VPtNi (Imm2), (010) surface, 9.1 Å film / PBE / density of states within about 0.2 eV of the Fermi level: 1.321 states/eV per atom
rhombohedral In2S3 (#148) / HSE06 / computed smallest direct gap: 1.835 eV [lab value: In2S3 (β, I41/amd): smallest direct gap 2.03 eV (300 K, optical)]
cubic NdB6(110) (#221), 5.8 Å thin film / r²SCAN (remark: doubtful: it includes the strain energy of another functional's geometry) / surface energy: 2.96 J/m²
trigonal In5GaN3As3 (#157), Sb_As (next to 1 Ga and 3 In), substitution level 1/9 / r2SCAN+D3(BJ) / density of states within about 0.4 eV of the Fermi level: 0.194 states/eV per atom